1. Ca2Ni3Si6Sr (space group C2/m): rVV10 (remark: doubtful: it includes the strain energy of another functional's geometry) alloy formation enthalpy from the R-3m parent compounds SrNiSi2 and CaNiSi2 5.668 meV per atom